Simulation summary

* PrAg2Sn2 (I4/mmm, tetragonal), (104) facet: r2SCAN+rVV10 surface energy 0.95 J/m2
* Sr3SbBO3 (P63/mmc, hexagonal), (11-24) facet: r2SCAN+rVV10 surface energy 1.01 J/m2
* TiWTc (Cmcm), (131) surface: DFT (r2SCAN) surface energy 3.05 J/m2
* Tb2Rh6Si (Fm-3m, cubic), (111) facet: DFT (r2SCAN) surface energy 2.00 J/m2
* ZrSnSe4 (P-3m1, trigonal), (0001) facet: DFT (r2SCAN) surface energy 0.04 J/m2
* SbSeI (Pnma, orthorhombic), (100) facet: r2SCAN+rVV10 surface energy 0.21 J/m2
* Sr2CuSi3 (Fmmm), (012) surface: DFT (r2SCAN) surface energy 0.95 J/m2
* MgTe (Fm-3m), (110) surface: DFT (r2SCAN) surface energy 0.40 J/m2